Computed values

Q: What does N12 give for Ag2CuAlSn (Fmm2)?
A: The calculated E_gap is 0.00 eV.